Simulation summary

At the r2SCAN level, TbCo2B2 in #139 shows a Tb c-axis RMS displacement at 298 K of 0.065 Å, a Tb RMS displacement ⊥ c at 298 K of 0.067 Å, a Co c-axis RMS displacement at 298 K of 0.064 Å, a Co RMS displacement ⊥ c at 298 K of 0.050 Å, a B c-axis RMS displacement at 298 K of 0.085 Å and a B RMS displacement ⊥ c at 298 K of 0.065 Å.

At the r2SCAN level, TbRh2Ge2 in #139 shows a Tb c-axis RMS displacement at 298 K of 0.091 Å, a Tb RMS displacement ⊥ c at 298 K of 0.080 Å, a Rh c-axis RMS displacement at 298 K of 0.080 Å, a Rh RMS displacement ⊥ c at 298 K of 0.062 Å, a Ge c-axis RMS displacement at 298 K of 0.069 Å and a Ge RMS displacement ⊥ c at 298 K of 0.071 Å.

According to r2SCAN, PtSnSe in Pca21 has an rms displacement of Pt along the a axis at 298 K of 0.065 Å, a root-mean-square displacement of platinum atoms along b at 298 K of 0.063 Å, a Pt c-axis RMS displacement at 298 K of 0.066 Å, an rms displacement of Sn along the a axis at 298 K of 0.070 Å, a root-mean-square displacement of tin atoms along b at 298 K of 0.072 Å and a Sn c-axis RMS displacement at 298 K of 0.071 Å.

At the r2SCAN+rVV10 level, Ba2CaTe3 in #164 shows a Ba c-axis RMS displacement at 298 K of 0.111 Å, a Ba RMS displacement ⊥ c at 298 K of 0.107 Å, a Ca c-axis RMS displacement at 298 K of 0.112 Å, a Ca RMS displacement ⊥ c at 298 K of 0.117 Å, a Te c-axis RMS displacement at 298 K of 0.108 Å and a Te RMS displacement ⊥ c at 298 K of 0.108 Å.

At the r2SCAN level, BaLaBS4 in P21/m shows an rms displacement of Ba along the a axis at 298 K of 0.131 Å, a root-mean-square displacement of barium atoms along b at 298 K of 0.106 Å, a Ba c-axis RMS displacement at 298 K of 0.096 Å, an rms displacement of La along the a axis at 298 K of 0.100 Å, a root-mean-square displacement of lanthanum atoms along b at 298 K of 0.117 Å and a La c-axis RMS displacement at 298 K of 0.087 Å.

According to r2SCAN, neodymium oxychloride (NdOCl) in #129 has a Nd c-axis RMS displacement at 298 K of 0.077 Å, a Nd RMS displacement ⊥ c at 298 K of 0.070 Å, an O c-axis RMS displacement at 298 K of 0.091 Å, an O RMS displacement ⊥ c at 298 K of 0.074 Å, a Cl c-axis RMS displacement at 298 K of 0.096 Å and a Cl RMS displacement ⊥ c at 298 K of 0.113 Å.

According to r2SCAN, NaSr3RhO6 in #167 has an O c-axis RMS displacement at 298 K of 0.081 Å and an O RMS displacement ⊥ c at 298 K of 0.086 Å.

At the r2SCAN level, olivine-type Mn2SiSe4 shows an rms displacement of Se along the a axis at 298 K of 0.103 Å, a root-mean-square displacement of selenium atoms along b at 298 K of 0.104 Å and a Se c-axis RMS displacement at 298 K of 0.094 Å.

According to r2SCAN+rVV10, La3AgGeTe7 in #173 has a Te c-axis RMS displacement at 298 K of 0.103 Å and a Te RMS displacement ⊥ c at 298 K of 0.104 Å.

At the r2SCAN level, Lu5Y3O12 in #24 shows an rms displacement of Lu along the a axis at 298 K of 0.060 Å, a root-mean-square displacement of lutetium atoms along b at 298 K of 0.060 Å, a Lu c-axis RMS displacement at 298 K of 0.060 Å, an rms displacement of Y along the a axis at 298 K of 0.063 Å, a root-mean-square displacement of yttrium atoms along b at 298 K of 0.063 Å and an Y c-axis RMS displacement at 298 K of 0.064 Å.

At the r2SCAN level, calcium thioaluminate (CaAl2S4) in #66 shows an rms displacement of Ca along the a axis at 298 K of 0.135 Å, a root-mean-square displacement of calcium atoms along b at 298 K of 0.117 Å, a Ca c-axis RMS displacement at 298 K of 0.111 Å, an rms displacement of Al along the a axis at 298 K of 0.077 Å, a root-mean-square displacement of aluminum atoms along b at 298 K of 0.103 Å and an Al c-axis RMS displacement at 298 K of 0.104 Å.

At the r2SCAN level, CaScGaS4 in #74 shows an rms displacement of Ca along the a axis at 298 K of 0.093 Å, a root-mean-square displacement of calcium atoms along b at 298 K of 0.097 Å, a Ca c-axis RMS displacement at 298 K of 0.098 Å, an rms displacement of Sc along the a axis at 298 K of 0.097 Å, a root-mean-square displacement of scandium atoms along b at 298 K of 0.089 Å and a Sc c-axis RMS displacement at 298 K of 0.086 Å.